Calculated properties

crystal & space group & case & method & remark & result \\
\hline
Ba2CeBiO6 & C2/m & - & r²SCAN+U & - & ρ 7.07 g/cm³; decomposition energy ΔEd (compound minus competing phases) 32 meV per atom; density of states at the Fermi energy 0.41 per eV per atom \\
cobalt molybdenum iodide CoMoI5 & #40 & - & r²SCAN+U+rVV10 & - & ρ 4.76 g/cm³ \\
NbTeI3 & #13 & - & HSE06 & - & calculated E_gap 1.22 eV \\
iron antimonate & #14 & - & r²SCAN+U & - & mean atomic volume 11.1 A^3/atom \\
TaVH2Se4 & #187 & gap: HSE06, wavelength: 589, thickness: 500 & r²SCAN+rVV10 with independent particles and HSE06's gap, where absorption reaches 1 per μm & by direct transitions alone, 1.01 eV above the indirect gap & E(α = 1 μm⁻¹) 2.51 eV \\
YAgZnAs2 & P3m1 & - & r²SCAN+rVV10 & - & mean atomic volume 20.8 A^3/atom \\
Cs4PdIBr & I212121 & - & r²SCAN+rVV10 & - & ρ 4.46 g/cm³; decomposition energy ΔEd (compound minus competing phases) 43 meV per atom; cohesive energy 2.56 eV/atom \\
AcSbTe & #62 & - & r²SCAN+rVV10 & - & ΔHf -1.48 eV/atom \\